DFT results

crystal  symmetry  system  method  result
MgInF5  C2/c  (10-2) surface  r2SCAN  surface energy σ 0.22 J/m2
Li1 Si2 Y2 (2 1 0) surface  P4/mbm  -  r2SCAN  surface energy σ 1.28 J/m2
Hf6 N2 O1  P-31m  -  r2SCAN  bulk elastic modulus 189 GPa
Ga11 La6 O28 Ta1  C2  -  a fit to the RPA's screening (on r²SCAN's bands)  reciprocal screening length 1.39 Å⁻¹